Simulation summary

- borosilicate glass (Si₃₀B₈O₇₂ model, Si:B = 15:4), one triplet O2 molecule, at one cell's bottleneck, in a ring of 6 Si, 2 B and 8 O atoms, centred 2.21 Å from the nearest atom of the undisturbed glass, closest contact O to O 2.47 Å, at the transition state: r2SCAN+rVV10 (remark: the glass is a bond-switching model; the search can miss sites where the gas takes an electron or reacts) harmonic wavenumber of the guest with the glass held still (highest mode) 1630 cm-1, harmonic wavenumber of the guest with the glass held still (2nd highest mode) 260 cm-1, harmonic wavenumber of the guest with the glass held still (3rd highest mode) 210 cm-1, harmonic wavenumber of the guest with the glass held still (4th highest mode) 160 cm-1, harmonic wavenumber of the guest with the glass held still (5th highest mode) 100 cm-1
- gas-phase formation of YCl₂I and HCl from YCl₃ and HI by protonolysis: ωB97M-V//ωB97X-D3(BJ) (remark: this method missed its lab check on transition metals' reaction enthalpies) reaction enthalpy at 298 K 9.4 kJ/mol, Gibbs energy of reaction at 100 °C and 1 bar 7.4 kJ/mol, Gibbs energy of reaction at 200 °C and 1 bar 7.0 kJ/mol, Gibbs energy of reaction at 300 °C and 1 bar 6.6 kJ/mol, Gibbs energy of reaction at 400 °C and 1 bar 6.3 kJ/mol
- [Hg(C₂H₄NO₂)(OH)] in aqueous solution, T-shaped, singlet, ligand bound by 1 amine N and 1 carboxyl O; ligand, in any protonation state: glycinate: ωB97M-V/SMD//B3LYP-D4 with 12 explicit outer waters total intrinsic atomic orbital charge on the outer waters -0.17 e
- tetragonal SrTiO₃(001) with TiO₂ termination, initially bare, after exchange of 5.0 O/nm², each for 2 F, reaction O(surface) + 2 HF(g) → 2 F(surface) + H2O(g), cell area 1.21 nm²: rev-vdW-DF2//r2SCAN+rVV10 (remark: not checked against measurements; a rebuilt layer, which a real surface needn't reach; the slab may be too thin) mean reaction energy (from zero up to this coverage) -2.17 eV, mean reaction energy (from 2.5 per nm² up to this coverage) -2.05 eV
- aqueous cleavage of the Ge-Ge bond of Ge(OH)2-Ge on an edge of a ten-atom cage cut from germanium and capped with H, as on a (100) face (a cluster model of germanium) by HF2⁻, 3 additional explicit water molecules, 1 M etchant, associative mechanism: ωB97M-V/SMD//B3LYP-D4 (remark: this method missed its lab check) electronic energy of the reactant complex relative to the separated reactants -52.4 kJ/mol, electronic energy of the first transition state relative to the separated reactants (Ge-F forms and H transfer) -27.3 kJ/mol, electronic energy of the first intermediate relative to the separated reactants (adduct) -42.2 kJ/mol, electronic energy of the second transition state relative to the separated reactants (Ge-Ge breaks and H transfer) 39.6 kJ/mol, electronic energy of the second intermediate relative to the separated reactants (with the bond broken and a new group on the center) 29.1 kJ/mol, electronic energy of the third transition state relative to the separated reactants (2 H transfers) 58.6 kJ/mol
- diamond cubic Si, In_Si-Niᵢ associate, net magnetization 0 μB (q = +1), 1 μB (q = 0): HSE06 transition level above valence band (+1/0) 0.11 eV, transition level below conduction band (+1/0) 1.03 eV
- *Al(CH₃)Cl → *Al(CH₃) + *Cl on the Al/Ru-terminated RuAl(110) facet: r2SCAN+rVV10//rev-vdW-DF2 (remark: the same calculation in rev-vdW-DF2 missed its lab check; the slab's lower magnetic state isn't used) activation barrier from the adsorbed reactant 0.09 eV
- bare (100)-oriented ZrN surface, ordered monolayer of the thiol C6H6S (R-SH → RS* + ½ H2, R = phenyl), surface density 3.82 molecules per nm², 2 in each cell: rev-vdW-DF2 mean number of bonds to the surface 2 per molecule, mean bond length from the molecule's S to the surface's Zr 2.76 Å
- clean SnO₂(110) (rutile), band of the skeletal bend at Sn bonded to six O (mixed with the Hf-O stretch of O bonded to Hf and three Sn; skeletal bend at Hf bonded to three Cl and three O; one mode per cell) at the reacting site after the step HfCl4 → HfCl3* + Cl*, simulation cell of 1.3 nm²: r2SCAN+rVV10 (remark: not checked against measurements; the product may have lower forms; less sure, as it couples to atoms that were held) infrared intensity (per cell, field normal to the surface) 7.8 km/mol
- P42/nmc tetragonal ZrO₂, Be on 3.12% of cation sites, compensating O vacancies on 1.56% of O sites, on a (111) polar-phase template at +2% epitaxial strain, in its own energetically favored orientation, one Zr₃₁BeO₆₃ quasirandom configuration: HSE06 on r2SCAN+rVV10 geometries (remark: not checked against measurements; the tetragonal cell is distorted, and is tetragonal only on average) highest filled level relative to the polar Pca21 film's (aligned at the anions) -0.13 eV, lowest empty level relative to the polar Pca21 film's (aligned at the anions) 0.13 eV
- polar orthorhombic HfO₂ (space group 29) with a cation-site Ce fraction of 12.5%, (111) layer under equibiaxial strain of -2%, one Hf₂₈Ce₄O₆₄ special quasi-random cell, domain-wall-free switching with interchange of spacer and polar sublayers: r2SCAN+rVV10 volume per cation site (at the transition state) 34.00 Å³, calculated band gap (at the transition state) 2.5 eV
- 4H-SiC, B_C-Mg_Si associate, 4H polytype, charge -2, spin 1/2, on the quasi-cubic site of C and the quasi-cubic site of Si, about C3v symmetry, nucleus: Si with 4 C at 1.82 to 1.91 Å, 4.95 Å from the atom with the most spin, mean of 3 alike: PBEsol on HSE06 geometries (remark: the isotropic part lacks core polarization) isotropic ²⁹Si hyperfine coupling a -3.05 MHz, axial ²⁹Si hyperfine coupling b (A∥ = a + 2b) -0.88 MHz
- B–N bond cleavage in B(NH₂)₂–NHB(NH₂)₂ (cluster model of BN) by aqueous F⁻, 3 additional explicit water molecules, 1 M etchant, associative mechanism: DLPNO-CCSD(T)/CBS//B3LYP-D4 plus ωB97M-V/SMD solvation (remark: this method missed its lab check; the change with temperature is unreliable) log10 of the Eyring rate per bond in s⁻¹ (80 °C, 1 mol/L of etchant) -7.4
- ordered Hf₀.₅Zr₀.₅O₂ (Pc), Mg_Hf-Ti_Hf associate, polar orthorhombic phase, Hf and Zr in alternate (001) planes, charge -1, spin 1/2, about C1 symmetry, nucleus: Zr with 7 O at 2.03 to 2.29 Å, 2.29 Å from the atom with the most spin: HSE06 (remark: this charge is never the stable one; the isotropic part lacks core polarization) axial ⁹¹Zr hyperfine coupling b (A∥ = a + 2b) -0.22 MHz
- the reaction Hf(NH3)I* → Hf(NH2)(HI)* on Hf/N-terminated HfN(100): rev-vdW-DF2 (remark: this method missed its lab check; probably too high; only an estimate, as no saddle converged; a reactant or product has no intact minimum) activation barrier from the adsorbed reactant 1.00 eV
- alpha-cristobalite SiO₂ (101) surface carrying 4.9 × 10¹⁴ single silanols/cm², band of the symmetric C-H stretch of CH3 bonded to Si (2 modes per cell) at the reacting site after the step O-H* + SiMe3(NEt2) → O-SiMe2(NEt2)* + CH4, simulation cell of 1.6 nm²: PBEsol (remark: not checked against measurements; the product may have lower forms) infrared intensity (per cell, field normal to the surface) 6.3 km/mol